Calculated properties

InRuF6 (space group C2/m, monoclinic)
functional: r2SCAN+rVV10
average electron effective mass: 45.00 mₑ